When a full inhibitor layer of diethyl disulfide (bound by Et2S2 → 2 C2H5S*) on clean W(110) (1.48 nm² surface unit cell, packing density 2.7 molecules/nm²) is calculated with r²SCAN+rVV10, the largest opening diameter after removal of the most weakly bound molecule is 2.8 Å, the van der Waals surface coverage is 0.93, the largest opening diameter is 1.1 Å and the average adsorbate height above the surface (to the top atom of each molecule) is 5.2 Å.

We ran r²SCAN+rVV10 on a full inhibitor layer of ethanethiol (bound by EtSH + OH* → C2H5S* + H2O) on non-crystalline HfO2 with 6.7 surface OH groups per square nanometer (1.19 nm² surface unit cell, packing density 3.3 molecules/nm²) (remark: one patch of a glass that a learned potential made) and found that its largest opening diameter after removal of the most weakly bound molecule is 5.1 Å, its van der Waals surface coverage is 0.74, its largest opening diameter is 2.4 Å and its average adsorbate height above the surface (to the top atom of each molecule) is 2.6 Å.

We ran r²SCAN+rVV10 on a full inhibitor layer of butyl(dimethylamino)dimethylsilane (bound by SiMe2(nBu)(NMe2) → SiC8H20N* + ½ H2) on clean Cu(111) (1.48 nm² surface unit cell, packing density 1.3 molecules/nm²) and found that its largest opening diameter after removal of the most weakly bound molecule is 6.5 Å, its van der Waals surface coverage is 0.78, its largest opening diameter is 4.0 Å and its average adsorbate height above the surface (to the top atom of each molecule) is 5.4 Å.

When a full inhibitor layer of butanethiol (bound by BuSH → C4H9S* + ½ H2) on Mo(110), with half a layer of O in threefold hollows (2×1) (1.82 nm² cell, 5.0 molecules per nm²) is calculated with r²SCAN+rVV10, the largest opening diameter after removal of the most weakly bound molecule is 2.4 Å, the van der Waals surface coverage is 0.96, the largest opening diameter is 1.0 Å and the average adsorbate height above the surface (to the top atom of each molecule) is 6.5 Å.

When a full inhibitor layer of pyrrole (bound by pyrrole + OH* → C4H4N* + H2O) on non-crystalline SiO2 with 4.1 surface OH groups per square nanometer (1.45 nm² surface unit cell, packing density 2.8 molecules/nm²) is calculated with r²SCAN+rVV10 (remark: one patch of a glass that a learned potential made; the full layer is unfavourable at 200 °C and 100 Pa; the slab has a lower form; this layer may not form), the largest opening diameter after removal of the most weakly bound molecule is 6.9 Å, the van der Waals surface coverage is 0.57, the largest opening diameter is 4.4 Å and the average adsorbate height above the surface (to the top atom of each molecule) is 2.8 Å.

We ran r²SCAN+rVV10 on a full inhibitor layer of (dimethylamino)trimethylsilane (bound by SiMe3(NMe2) + H* → SiC3H9* + C2H7N) on Cu2O(100) with 5.6 bridging OH per nm² (a model of copper's native oxide) (1.43 nm² cell, 2.8 molecules per nm²) and found that its largest opening diameter after removal of the most weakly bound molecule is 4.7 Å, its van der Waals surface coverage is 0.88, its largest opening diameter is 1.2 Å and its average adsorbate height above the surface (to the top atom of each molecule) is 3.3 Å.

We ran r²SCAN+rVV10 on a full inhibitor layer of CF3COOH (bound by CF3COOH + OH* → C2O2F3* + H2O) on non-crystalline Al2O3 with 7.2 surface OH groups per square nanometer (1.11 nm² surface unit cell, packing density 3.6 molecules/nm²) (remark: one patch of a glass that a learned potential made; the slab has a lower form) and found that its largest opening diameter after removal of the most weakly bound molecule is 5.3 Å, its van der Waals surface coverage is 0.73, its largest opening diameter is 2.9 Å and its average adsorbate height above the surface (to the top atom of each molecule) is 2.9 Å.

When a full inhibitor layer of (dimethylamino)dimethyl(3,3,3-trifluoropropyl)silane (bound by SiMe2(C2H4CF3)(NMe2) → SiC7H15NF3* + ½ H2) on clean Ru(0001) (1.57 nm² surface unit cell, packing density 1.9 molecules/nm²) is calculated with r²SCAN+rVV10, the largest opening diameter after removal of the most weakly bound molecule is 5.2 Å, the van der Waals surface coverage is 0.92, the largest opening diameter is 1.3 Å and the average adsorbate height above the surface (to the top atom of each molecule) is 6.2 Å.